Computed values

Formula & System & Method & Remark & Result \\
\hline
dissociation of adsorbed AlHF into adsorbed AlH and F on Mo(110) & - & RPBE//rev-vdW-DF2 & this method puts whole depositions too far uphill & energy change of the surface reaction, each species adsorbed on its own 1.00 eV \\
Ge(100)-(2×1), with one Cl on each dimer atom & etch step (*Ge)GeCl3 → *GeCl + GeCl2(g) (GeCl2 leaving; once the site has reacted with 2 HCl), 1.28 nm² cell & RPBE//r²SCAN+rVV10 & r2SCAN+rVV10 missed its lab check on barriers; includes the strain of a crowded layer & forward activation energy 0.79 eV; reverse activation barrier relative to the adsorbed products 1.37 eV \\